crystal	space group	case	method	remark	result
hydroxylated α-Al2O3(0001), with 15.3 bridging OH per nm²	-	band of the O-H stretch of OH bonded to two Al (the lower in wavenumber of 2 such; one mode per cell) at the reacting site before the step O-H* + SiCl4 → O-SiCl3* + HCl, 1.4 nm² cell	PBEsol	such values missed their lab check in r2SCAN+rVV10	harmonic wavenumber 3674 cm-1
α-cristobalite SiO2(101) slab bearing 4.9 single silanols (≡Si-OH) per square nanometer of surface	-	gain peak (mostly the antisymmetric deformation of CH3 bonded to N) in the infrared difference spectrum (after less before, reacting groups only, field normal to the surface, 20 cm-1 line width) of the step O-H* + Hf(NEtMe)4 → O-Hf(NEtMe)3* + HNEtMe, 1.6 nm² cell	r²SCAN+rVV10	such values missed their lab check in r2SCAN+rVV10; the product may have lower forms	harmonic wavenumber 1483 cm-1
hydroxylated (-111)-oriented monoclinic HfO2 surface with 2.3 × 10¹⁴ terminal and 2.3 × 10¹⁴ bridging OH per cm²	-	band of the antisymmetric Hf-O stretch of O bonded to two Hf (mixed with the skeletal bend at Hf bonded to seven O; one mode per cell) at the reacting site before the step (O)2HfCl2* + H2O → (O)2HfCl(OH)* + HCl (earlier: HfCl4 binds at O-H and loses Cl as HCl, then the grafted group loses Cl as HCl to another O-H), 1.3 nm² cell	PBEsol	such values missed their lab check in r2SCAN+rVV10	harmonic wavenumber 756 cm-1
beta-Si3N4	-	magnesium–carbon defect pair (Mg_Si–C_Si), charge 0, C1 symmetry, local vibrational mode: the 4th highest of 4 found about its light atoms, mostly of atoms other than the defect's C, in a phonon gap	r2SCAN	its lab check passed, but had no case like this; further local modes may be missing; may lie within the host's longitudinal optical band	harmonic wavenumber 769 cm-1; harmonic wavenumber (¹³C in place of ¹²C at the defect's C) 768 cm-1
otherwise H-terminated Si(001)-2×1	-	band of the rock of SiH2 bonded to Cl and Ge (one mode per cell) at the reacting site after the step SiH2Cl2(g) → SiH2Cl* + Cl* (at the two atoms of one dimer (bare Si and bare Ge)), 2.4 nm² cell	r²SCAN+rVV10	the product may have lower forms	harmonic wavenumber 477 cm-1; harmonic wavenumber with D in place of H 366 cm-1
zinc-blende Si0.5Ge0.5	-	hydrogen–hydrogen defect pair (H_i–H_i), an ordered alloy, charge 0, C2v symmetry, local vibrational mode: the 2nd highest of 4, mainly a rattling of the whole H2 molecule	HSE06 at r²SCAN's lattice	-	harmonic wavenumber (64-site cell, one k-point) 735 cm-1
Ge	-	phosphorus–gallium defect pair (P_Ge–Ga_Ge), at the measured lattice, charge 0, C3v symmetry, local vibrational mode: the highest of 2, 2-fold degenerate	PBEsol	-	harmonic wavenumber (64-site cell, one k-point) 334 cm-1
uncovered (0001) face of ruthenium	-	band of the Mo-O stretch of O bonded to Mo and Ru (one mode per cell) at the reacting site after the step MoOCl4 → MoOCl3* + Cl*, 1.0 nm² cell	PBEsol	such values missed their lab check in r2SCAN+rVV10; the product may have lower forms	harmonic wavenumber 749 cm-1
AlN(10-10) passivated with one NH2 group on every outermost Al and one H atom on every outermost N	-	band of the N-H stretch of NH bonded to Al and Mo (one mode per cell) at the reacting site after the step N-H* + MoO2Cl2 → N-MoO2Cl* + HCl, 0.9 nm² cell	rev-vdW-DF2	the product may have lower forms	harmonic wavenumber 3307 cm-1
ZnO(0001) (wurtzite, hydroxylated, bridging OH 5.6/nm²)	-	band of the O-H stretch of OH bonded to three Zn (2 modes per cell) at the reacting site before the step O-H* + SiMe3(NMe2) → O-SiMe3* + HNMe2, 1.1 nm² cell	r²SCAN+rVV10	such values missed their lab check in r2SCAN+rVV10; the slab has an unscreened polarization field	harmonic wavenumber (intensity-weighted mean) 3799 cm-1; anharmonic wavenumber (Morse estimate) 3608 cm-1; harmonic wavenumber with D in place of H 2766 cm-1
diamond(111), with one H on each top C atom	-	band of the antisymmetric Mo-O stretch of O bonded to Mo (one mode per cell) at the reacting site after the step C-H* + MoO2Cl2 → C-MoO2Cl* + HCl, 0.9 nm² cell	rev-vdW-DF2	the product may have lower forms	harmonic wavenumber 950 cm-1
HfZrO4	Pc	Sr on Hf's site next to interstitial H, polar orthorhombic phase, Hf and Zr in alternate (001) planes, charge -3, C1 symmetry, local vibrational mode: the 3rd highest of 3	RPBE at r²SCAN's lattice	-	harmonic wavenumber 1089 cm-1
gaseous InFI	-	name: fluoroiodoindium	ωB97X-D3(BJ)	-	harmonic wavenumber (mode 1 of 3 in ascending order) 91 cm-1; harmonic wavenumber (mode 2 of 3 in ascending order) 206 cm-1; harmonic wavenumber (mode 3 of 3 in ascending order) 566 cm-1
4H-SiC	-	carbon–silicon defect pair (C_i–Si_C), 4H polytype, charge 0, C1 symmetry, local vibrational mode: the 3rd highest of 3, mostly of atoms other than the defect's C, in a phonon gap	RPBE at r²SCAN's lattice	its lab check passed, but had no case like this	harmonic wavenumber 654 cm-1